Calculated properties

At the mBEEF level, RhMgF$_6$ (P$\bar{3}$, #147) shows a net magnetization of 0.08 Bohr magnetons per atom.
According to vdW-DF-C09, ZnAgY$_4$ (P4/mmm, #123) has a heat of formation of -0.21 eV/atom.
According to r2SCAN50, Zn$_6$STe$_5$ (P3m1, #156) has a theoretical min. direct gap of 3.854 eV.
According to PBEsol, Cu$_3$Ag (C2/m, #12) (-1.2% biaxial strain in the (001) plane) has a density of states within about 0.2 eV of the Fermi energy of 0.279 states/eV per atom, a ⟨v$_F$⟩ of 10.48 10⁵ m/s, an energy difference ΔE with respect to the unstrained lattice of 1.774 meV/atom and a ⟨σ$_∥$⟩ (tension positive) of -1.896 GPa.